Computed values

| Crystal | System | Functional | Remark | Stable charge across the gap of Si [e] |
|---|---|---|---|---|
| regular Si atom (as a self-trapping site) near the interface of La-doped HfO2/SiO2 on Si(001) | within the amorphous HfO₂ layer, at a distance of 0.6 Å from its first boundary with SiO₂ (interface 2), site with 4 nearest-neighbor O | r2SCAN meta-GGA | one site in one model; shallow levels aren't counted | 0.00 |